## β-Ga2O3 (space group C2/m), F on O's site next to Ti on Ga's site
PBE0 results
charge-state transition level (2+/+) referenced to the VBM: 3.25 eV

## monoclinic Mg$_{2}$TaN$_{3}$ (space group C2/m), Li-for-Mg substitution, Wyckoff 2d, x = 0, y = 0.5, z = 0.5
DD-RSH-CAM results
acceptor ionization energy (0/−): 0.00 eV
charge-state transition level (0/−) under the CBM: 2.39 eV